Pt1 Se7 Ta2 in C2/m
functional: r2SCAN+rVV10
magnetization M: 0.00 μ_B/atom

Mn2Fe2BSb2 in I4/m
functional: r²SCAN
magnetization M: 1.52 μ_B/atom

lithium nickel vanadate in P4_122
functional: r²SCAN
magnetization M: 0.00 μ_B/atom

H2 Hf9 N10 in P-1
functional: r²SCAN
magnetization M: 0.00 μ_B/atom

Ca1 Ga1 in I4_1/amd
functional: r²SCAN
magnetization M: 0.00 μ_B/atom

Ag8 F48 Tl1 V7 in P2_1/m
functional: r²SCAN
remark: the magnetic order is undecided
magnetization M: 0.00 μ_B/atom

H1 In2 K5 N1 Na1 S5 in P1
functional: r²SCAN
magnetization M: 0.00 μ_B/atom

H2 Hf5 N6 in P-3m1
functional: r²SCAN
magnetization M: 0.00 μ_B/atom

Th2Te3Se in P21/m
functional: r2SCAN+rVV10
magnetization M: 0.00 μ_B/atom

FeSb2 in Pnnm
functional: r²SCAN
magnetization M: 0.00 μ_B/atom

Chevrel-phase ThMo6S8
functional: r²SCAN
magnetization M: 0.00 μ_B/atom

Ba1 F5 La1 in P6_3/mmc
functional: r2SCAN+U
magnetization M: 0.00 μ_B/atom

Ga1 Ge1 Y1 Zn1 in P-3m1
functional: r²SCAN
magnetization M: 0.00 μ_B/atom

Cs2 F1 La1 O12 Sb4 in R-3
functional: r2SCAN+rVV10
magnetization M: 0.00 μ_B/atom

MgHgAs4 in C2
functional: r²SCAN
magnetization M: 0.00 μ_B/atom

Cr1 Li1 O4 Si1 in Pnma
functional: r2SCAN+U
remark: the magnetic order is undecided
magnetization M: 0.00 μ_B/atom